DFT results

Co$_{3}$RuAl$_{4}$ (R$\bar{3}$m), double counting: fixed, kelvin: 600, wavelength: 633 by r²SCAN+DMFT at 600 K with a fixed double counting, paramagnetic, from the conductivity under 0.5 eV => DMFT plasma frequency from the optical conductivity below 0.5 eV 4.37 eV
SrReO4 (Cmcm), double counting: following, kelvin: 600, wavelength: 633 by r²SCAN+DMFT at 600 K with no U on the anions, paramagnetic, from the conductivity under 0.5 eV => DMFT plasma frequency from the optical conductivity below 0.5 eV 2.81 eV
AlVO$_{3}$ (R$\bar{3}$), double counting: following, kelvin: 1000, wavelength: 633 by r²SCAN+DMFT at 1000 K with no U on the anions, paramagnetic, from the conductivity under 0.5 eV => DMFT plasma frequency from the optical conductivity below 0.5 eV 1.35 eV